DFT results

Formula  Space group  Case  Theory  Result  observed
Mn6YGe2  I4/mmm, no. 139  -  r2SCAN+rVV10  maximum local magnetic moment 3.75 μB; volume magnetization μ_0M 0.58 T; spin polarization ratio at the Fermi energy (absolute value) 10 %  -
RbNaSe  Pnma  -  DFT-PBE  formation energy per atom -1.08 eV per atom  -
Ag3F8  P-1, no. 2  -  DFT-r2SCAN  theoretical smallest direct gap 0.83 eV  -
CrRbSe2  R-3m, no. 166  -  DFT-r2SCAN  mean atomic volume 24.9 Å³ per atom  -
Al4Fe5  I4/mmm, no. 139  transition: Curie  PBE linear response, mean field  mean-field Curie temperature from linear-response theory 1128 K  -
InCoO3  R3c, no. 161  without spin polarization  DFT-PBE  elastic shear modulus 85 GPa; E-modulus 217 GPa  -
CdMg5P2N2  P4/mmm, no. 123  -  r2SCAN+rVV10  formation energy per atom -0.69 eV per atom  -
CaGd4O10B2  P-1, no. 2  -  DFT-r2SCAN  mean atomic volume 13.6 Å³ per atom  -
Tb3Mg11Ru2  P4/mmm  -  DFT-PBEsol  f → unoccupied band transition energy within Hubbard-I 2.0 eV  -
Bi2Ac3Sb  P-3m1, no. 164  -  DFT-r2SCAN  magnetic moment per atom 0.00 μB per atom  -
Zn26Sr40Ba9  P2/m, no. 10  -  DFT-PBEsol  magnetic moment per atom 0.00 μB per atom  -
PtSn2O6  Pnnm  -  DFT-r2SCAN  mean atomic volume 13.2 Å³ per atom  -
AlCo4Fe2Nb  P4/mmm, no. 123  -  DFT-r2SCAN  maximum local magnetic moment 3.19 μB; volume magnetization μ_0M 1.37 T; spin polarization ratio at the Fermi energy (absolute value) 48 %; energy of the lowest non-ferromagnetic order relative to the ferromagnetic state 215.2 meV per magnetic atom  -
LiGdPdGe  F-43m  -  DFT-PBE  mean atomic volume 17.8 Å³ per atom  -
Be2BaO3  P63/mmc, no. 194  -  r2SCAN+rVV10  magnetic moment per atom 0.00 μB per atom  -
half-Heusler LiCdP  F-43m  -  the RPA on formation and cohesion (on PBEsol's orbitals)  cohesive energy in the random-phase approximation 2.45 eV per atom; RPA formation energy -0.53 eV per atom  -
Ag2CsF7  C2/c, no. 15  -  DFT-r2SCAN  energy required to liberate one F2 molecule 1.45 eV per molecule; first-step weight loss due to F2 release 2.0 %  -
ZnGeTe2  Pnma, no. 62  -  r2SCAN+D4  mean atomic volume 28.7 Å³ per atom  -
Ni8As  I4/mmm, no. 139  -  DFT-PBE  mean atomic volume 11.2 Å³ per atom  -
brucite-type FeO2H2  -  compare: mixture  PBE against the same mixture  PBE energy relative to the mixture of competing phases 179 meV per atom  -
CuBiTeBr2  P-3m1, no. 164  -  HSEsol  theoretical band gap 1.55 eV  -
Cd4KAs3  R-3m, no. 166  -  DFT-PBE  crystal density 5.41 g/cm^3; energy above the convex hull of competing phases -24 meV per atom; atomization energy per atom 1.85 eV per atom; DOS at the Fermi level 0.032 per eV per atom  -
CoCs3O3Br  P-1, no. 2  -  r2SCAN+U  mean atomic volume 26.7 Å³ per atom  -
Ag2CO3  P1  -  PBE+D3  crystal density 5.86 g/cm^3  Ag2CO3 (P21/m): density 6077 kg/m³ (298 K)